Computed values

formula, space group, case, theory, remark, result
monoclinic ordered Mg0.5625Hg0.4375O, "C2/m, #12", ISPIN = 1, B3LYP, -, calculated band gap Eg 3.63 eV
Hf4AlC2, Cmcm, -, DFT-PBEsol, -, magnetization M 0.00 μB/atom
triclinic AlGa2AsTe3, "P1, #1", -, DFT-r2SCAN, -, ΔHf -0.43 eV per atom
rhombohedral GeV16Si7O56, "R-3, #148", -, DFT-r2SCAN, -, magnetization M 0.00 μB/atom
monoclinic Nb36PbSr5O96, "C2, #5", -, DFT-HSE06, -, calculated Eg (with SOC) 3.37 eV
monoclinic RuCd31O16Te16, "C2, #5", -, DFT-r2SCAN, the magnetic order is undecided, magnetization M 0.00 μB/atom
Zr4PdSi, P4/mcc, -, DFT-r2SCAN, -, magnetization M 0.00 μB/atom
orthorhombic Zr4SiN2H, "Cmcm, #63", -, DFT-r2SCAN, -, ΔHf -1.31 eV per atom